Calculated properties

## ferroelectric orthorhombic hafnium oxide, (H$_{i}$–Al$_{Hf}$) defect complex, charge +1, spin 1/2, about C1 symmetry, nucleus: Hf with 7 O at 2.04 to 2.23 Å, 2.04 Å from the atom with the most spin
DD-PBE0 on HSE06 geometries results
remark: a lower, rearranged state exists; the electron may be partly the host's own
N↑ − N↓ in the atom's Voronoi cell: -0.017 electrons

## 4H-silicon carbide, (Ga$_{Si}$–Ga$_{Si}$) defect complex, 4H polytype, charge -1, spin 1/2, on the hexagonal site of Si and the hexagonal site of Si, about Cs symmetry, nucleus: C with 2 Si at 1.82 to 1.83 Å and 2 Ga at 2.01 to 2.03 Å, with the most spin
r²SCAN on HSE06 geometries results
N↑ − N↓ in the atom's Voronoi cell: 0.300 electrons

## diamond cubic silicon, Rh$_{i}$ defect, charge +1, spin 1, about Td symmetry, nucleus: Si with 4 Si at 2.36 Å, 6.08 Å from the atom with the most spin, mean of 24 alike
DD-PBE0 on HSE06 geometries results
N↑ − N↓ in the atom's Voronoi cell: 0.006 electrons

## cubic yttrium oxide, (H$_{i}$–Hf$_{Y}$) defect complex, charge -1, spin 1/2, on the Y site with 6 O at a mean 2.28 Å, about C1 symmetry, nucleus: Hf with 6 O at 2.06 to 2.14 Å, part of the defect, 3.52 Å from the atom with the most spin
DD-PBE0 on HSE06 geometries results
N↑ − N↓ in the atom's Voronoi cell: 0.004 electrons

## monoclinic zirconia [No. 14], (Vac$_{O}$–Nb$_{Zr}$) defect complex, charge -2, spin 1/2, on the O site with 4 Zr at a mean 2.21 Å, about C1 symmetry, nucleus: O with 3 Zr at 2.04 to 2.17 Å, 3.55 Å from the atom with the most spin
r²SCAN on HSE06 geometries results
N↑ − N↓ in the atom's Voronoi cell: 0.028 electrons

## HfZrO$_{4}$ (HZO) [No. 7], Sc$_{Hf}$ defect, polar orthorhombic phase, Hf and Zr in alternate (001) planes, charge 0, spin 1/2, about C1 symmetry, nucleus: Hf with 7 O at 2.03 to 2.25 Å, 2.25 Å from the atom with the most spin
DFT-HSE06 results
remark: a lower, rearranged state exists
N↑ − N↓ in the atom's Voronoi cell: -0.012 electrons
p-projected spin magnetization within the atom's PAW sphere: -0.001 electrons
integrated d spin density inside the atomic PAW sphere: -0.011 electrons